## Ce$_{3}$ScHf$_{2}$P$_{6}$ (C2/m, no. 12)
r2SCAN results
5d orbital population per Ce atom (occupied states): 2.2
4f orbital population per Ce atom (occupied states): 1.2
centre of gravity of the occupied Ce 4f states with respect to the Fermi energy: -0.44 eV
3d orbital population per Sc atom (occupied states): 1.8
centre of gravity of the occupied Sc 3d states with respect to the Fermi energy: -2.77 eV
5d orbital population per Hf atom (occupied states): 2.8

## CeSbTe (Pnma, no. 62)
r²SCAN+rVV10 results
5d orbital population per Ce atom (occupied states): 2.1
4f orbital population per Ce atom (occupied states): 1.2
centre of gravity of the occupied Ce 4f states with respect to the Fermi energy: -0.30 eV
5s orbital population per Sb atom (occupied states): 1.7
centre of gravity of the occupied Sb 5s states with respect to the Fermi energy: -9.17 eV
5p orbital population per Sb atom (occupied states): 3.3

## ordered CaMg$_{0.5}$Zn$_{1.5}$ (R$\bar{3}$m, no. 166)
r2SCAN results
3d orbital population per Zn atom (occupied states): 10
centre of gravity of the occupied Zn 3d states with respect to the Fermi energy: -7.24 eV

## Pr$_{3}$Os (Pnma, no. 62)
r2SCAN results
5d orbital population per Pr atom (occupied states): 2.2
centre of gravity of the occupied Pr 5d states with respect to the Fermi energy: -1.60 eV
5d orbital population per Os atom (occupied states): 7.1
centre of gravity of the occupied Os 5d states with respect to the Fermi energy: -1.96 eV

## ZnCrIrO$_{6}$ (P4$_{2}$nm, no. 102)
r2SCAN results
3d orbital population per Zn atom (occupied states): 9.9
centre of gravity of the occupied Zn 3d states with respect to the Fermi energy: -5.17 eV
3d orbital population per Cr atom (occupied states): 4.0
centre of gravity of the occupied Cr 3d states with respect to the Fermi energy: -3.17 eV
5d orbital population per Ir atom (occupied states): 6.2
centre of gravity of the occupied Ir 5d states with respect to the Fermi energy: -4.89 eV

## LaBi$_{2}$Cu$_{2}$O$_{4}$S$_{2}$ (I4/mmm, no. 139)
r²SCAN+rVV10 results
3p orbital population per S atom (occupied states): 4.9
centre of gravity of the occupied S 3p states with respect to the Fermi energy: -3.44 eV

## K$_{2}$U$_{3}$Te$_{4}$O$_{18}$ (P$\bar{1}$, no. 2)
r2SCAN results
5s orbital population per Te atom (occupied states): 1.4
VBM-referenced center of mass of the occupied Te 5s partial DOS: -8.00 eV
5p orbital population per Te atom (occupied states): 1.9
VBM-referenced center of mass of the occupied Te 5p partial DOS: -4.18 eV
2p orbital population per O atom (occupied states): 4.7
VBM-referenced center of mass of the occupied O 2p partial DOS: -2.44 eV

## CaZnCoF6 (P-31c)
r²SCAN+U results
3d orbital population per Zn atom (occupied states): 10
VBM-referenced center of mass of the occupied Zn 3d partial DOS: -4.01 eV
3d orbital population per Co atom (occupied states): 7.1
VBM-referenced center of mass of the occupied Co 3d partial DOS: -2.03 eV
2p orbital population per F atom (occupied states): 5.8
VBM-referenced center of mass of the occupied F 2p partial DOS: -3.81 eV

## Nd$_{2}$Mo$_{2}$O$_{7}$ (I4$_{1}$/a, no. 88)
r²SCAN+U results
5d orbital population per Nd atom (occupied states): 1.2
VBM-referenced center of mass of the occupied Nd 5d partial DOS: -4.45 eV
4d orbital population per Mo atom (occupied states): 3.7
VBM-referenced center of mass of the occupied Mo 4d partial DOS: -3.89 eV
2p orbital population per O atom (occupied states): 4.9
VBM-referenced center of mass of the occupied O 2p partial DOS: -3.94 eV

## La$_{2}$ZnScSe$_{5}$ (Cmc2$_{1}$, no. 36)
r2SCAN results
4p orbital population per Se atom (occupied states): 4.7
centre of gravity of the occupied Se 4p states with respect to the Fermi energy: -4.36 eV

## Eu$_{3}$Sb$_{5}$O$_{12}$ (I$\bar{4}$3m, no. 217)
r2SCAN results
5d orbital population per Eu atom (occupied states): 1.1
VBM-referenced center of mass of the occupied Eu 5d partial DOS: -3.40 eV
4f orbital population per Eu atom (occupied states): 6.2
VBM-referenced center of mass of the occupied Eu 4f partial DOS: -1.26 eV
5s orbital population per Sb atom (occupied states): 1.5
VBM-referenced center of mass of the occupied Sb 5s partial DOS: -6.12 eV

## Sr2Pt3Cu (R-3m)
r2SCAN results
5d orbital population per Pt atom (occupied states): 9.3
centre of gravity of the occupied Pt 5d states with respect to the Fermi energy: -3.06 eV
3d orbital population per Cu atom (occupied states): 9.8
centre of gravity of the occupied Cu 3d states with respect to the Fermi energy: -2.71 eV

## CaPtF$_{5}$ (C2/c, no. 15)
r2SCAN results
5d orbital population per Pt atom (occupied states): 7.8
VBM-referenced center of mass of the occupied Pt 5d partial DOS: -3.03 eV
2p orbital population per F atom (occupied states): 5.7
VBM-referenced center of mass of the occupied F 2p partial DOS: -4.96 eV

## η-carbide Ti$_{3}$NiAl$_{2}$C
r2SCAN results
3d orbital population per Ti atom (occupied states): 2.8
centre of gravity of the occupied Ti 3d states with respect to the Fermi energy: -1.87 eV
3d orbital population per Ni atom (occupied states): 8.8
centre of gravity of the occupied Ni 3d states with respect to the Fermi energy: -2.25 eV
3p orbital population per Al atom (occupied states): 2.6
centre of gravity of the occupied Al 3p states with respect to the Fermi energy: -3.00 eV

## Au8Al2Bi (C2/m)
r2SCAN results
6p orbital population per Bi atom (occupied states): 3.3
centre of gravity of the occupied Bi 6p states with respect to the Fermi energy: -3.65 eV

## SrCaRhSi (R3m, no. 160)
r²SCAN+rVV10 results
4d orbital population per Rh atom (occupied states): 8.7
centre of gravity of the occupied Rh 4d states with respect to the Fermi energy: -2.71 eV
3p orbital population per Si atom (occupied states): 3.3
centre of gravity of the occupied Si 3p states with respect to the Fermi energy: -2.88 eV

## ordered SrRh$_{2}$Sb$_{1.5}$As$_{0.5}$ (P$\bar{4}$m2, no. 115)
r2SCAN results
4d orbital population per Rh atom (occupied states): 8.5
centre of gravity of the occupied Rh 4d states with respect to the Fermi energy: -2.61 eV
5s orbital population per Sb atom (occupied states): 1.6
centre of gravity of the occupied Sb 5s states with respect to the Fermi energy: -10.14 eV
5p orbital population per Sb atom (occupied states): 3.5
centre of gravity of the occupied Sb 5p states with respect to the Fermi energy: -3.70 eV

## MnCoGe$_{4}$ (I4/m, no. 87)
r2SCAN results
3d orbital population per Mn atom (occupied states): 5.7
centre of gravity of the occupied Mn 3d states with respect to the Fermi energy: -3.02 eV
3d orbital population per Co atom (occupied states): 7.9
centre of gravity of the occupied Co 3d states with respect to the Fermi energy: -2.42 eV
4s orbital population per Ge atom (occupied states): 1.5
centre of gravity of the occupied Ge 4s states with respect to the Fermi energy: -8.69 eV

## C14H18Cl2N2Pd (P-1)
r²SCAN+rVV10 results
2p orbital population per C atom (occupied states): 2.9
VBM-referenced center of mass of the occupied C 2p partial DOS: -4.99 eV
3p orbital population per Cl atom (occupied states): 5.6
VBM-referenced center of mass of the occupied Cl 3p partial DOS: -1.69 eV

## Na$_{2}$MgHfS$_{4}$ (P2/m, no. 10)
r2SCAN results
5d orbital population per Hf atom (occupied states): 2.5
3p orbital population per S atom (occupied states): 5.1
VBM-referenced center of mass of the occupied S 3p partial DOS: -2.00 eV

## La$_{2}$RhIrGa$_{4}$ (Amm2, no. 38)
r2SCAN results
5d orbital population per Ir atom (occupied states): 8.0
centre of gravity of the occupied Ir 5d states with respect to the Fermi energy: -2.86 eV
4s orbital population per Ga atom (occupied states): 1.1
centre of gravity of the occupied Ga 4s states with respect to the Fermi energy: -6.68 eV
4p orbital population per Ga atom (occupied states): 2.0
centre of gravity of the occupied Ga 4p states with respect to the Fermi energy: -2.97 eV

## K3Sn5Cl3F10 (Cmcm)
r²SCAN+rVV10 results
3p orbital population per Cl atom (occupied states): 5.5
VBM-referenced center of mass of the occupied Cl 3p partial DOS: -2.12 eV
2p orbital population per F atom (occupied states): 5.6
VBM-referenced center of mass of the occupied F 2p partial DOS: -4.33 eV

## Cr$_{3}$Ir$_{7}$ (C2/m, no. 12)
r2SCAN results
3d orbital population per Cr atom (occupied states): 5.0
centre of gravity of the occupied Cr 3d states with respect to the Fermi energy: -2.34 eV
5d orbital population per Ir atom (occupied states): 7.9
centre of gravity of the occupied Ir 5d states with respect to the Fermi energy: -3.68 eV

## AlP$_{2}$O$_{6}$F (C2/c, no. 15)
r2SCAN results
2p orbital population per F atom (occupied states): 5.7
VBM-referenced center of mass of the occupied F 2p partial DOS: -1.44 eV

## SbF$_{3}$ (Pnma, no. 62)
r²SCAN+rVV10 results
5s orbital population per Sb atom (occupied states): 1.7
VBM-referenced center of mass of the occupied Sb 5s partial DOS: -4.62 eV
5p orbital population per Sb atom (occupied states): 1.1
VBM-referenced center of mass of the occupied Sb 5p partial DOS: -3.52 eV
2p orbital population per F atom (occupied states): 5.6
VBM-referenced center of mass of the occupied F 2p partial DOS: -3.15 eV

## WRh2Ir (Cmcm)
r2SCAN results
5d orbital population per W atom (occupied states): 4.8
centre of gravity of the occupied W 5d states with respect to the Fermi energy: -3.75 eV
4d orbital population per Rh atom (occupied states): 8.2
centre of gravity of the occupied Rh 4d states with respect to the Fermi energy: -3.60 eV
5d orbital population per Ir atom (occupied states): 7.8
centre of gravity of the occupied Ir 5d states with respect to the Fermi energy: -3.91 eV

## CaCoTe$_{2}$O$_{8}$ (Cmmm, no. 65)
r²SCAN+U results
3d orbital population per Co atom (occupied states): 7.1
VBM-referenced center of mass of the occupied Co 3d partial DOS: -2.61 eV
5s orbital population per Te atom (occupied states): 0.7
VBM-referenced center of mass of the occupied Te 5s partial DOS: -10.27 eV
5p orbital population per Te atom (occupied states): 1.3
VBM-referenced center of mass of the occupied Te 5p partial DOS: -6.09 eV

## Ba$_{2}$BiAlS$_{5}$ (Cmc2$_{1}$, no. 36)
r²SCAN+rVV10 results
3p orbital population per S atom (occupied states): 5.0
VBM-referenced center of mass of the occupied S 3p partial DOS: -1.79 eV

## MgFe2O5 (Cmcm)
r²SCAN+U results
3d orbital population per Fe atom (occupied states): 5.6
VBM-referenced center of mass of the occupied Fe 3d partial DOS: -5.79 eV
2p orbital population per O atom (occupied states): 5.0
VBM-referenced center of mass of the occupied O 2p partial DOS: -3.15 eV

## ordered AgHg$_{0.5}$Zn$_{0.5}$F$_{3}$ (P2$_{1}$/c, no. 14)
r2SCAN results
4d orbital population per Ag atom (occupied states): 10
VBM-referenced center of mass of the occupied Ag 4d partial DOS: -0.61 eV
5d orbital population per Hg atom (occupied states): 9.9
VBM-referenced center of mass of the occupied Hg 5d partial DOS: -4.87 eV
3d orbital population per Zn atom (occupied states): 9.9
VBM-referenced center of mass of the occupied Zn 3d partial DOS: -3.94 eV

## C$_{15}$H$_{12}$Cl$_{2}$N$_{2}$O$_{2}$ (P$\bar{1}$, no. 2)
r²SCAN+rVV10 results
2p orbital population per N atom (occupied states): 3.5
VBM-referenced center of mass of the occupied N 2p partial DOS: -5.38 eV
3p orbital population per Cl atom (occupied states): 5.1
VBM-referenced center of mass of the occupied Cl 3p partial DOS: -3.49 eV

## Mg$_{4}$NiIn (Immm, no. 71)
r2SCAN results
3d orbital population per Ni atom (occupied states): 9.1
centre of gravity of the occupied Ni 3d states with respect to the Fermi energy: -1.82 eV
5s orbital population per In atom (occupied states): 1.7
centre of gravity of the occupied In 5s states with respect to the Fermi energy: -5.71 eV
5p orbital population per In atom (occupied states): 3.7
centre of gravity of the occupied In 5p states with respect to the Fermi energy: -2.38 eV